Formula & Symmetry & Theory & E$_{form}$ [eV/atom] \\
\hline
Y$_{3}$Ni$_{4}$Ga$_{4}$ & Immm, no. 71 & r²SCAN & -0.60 \\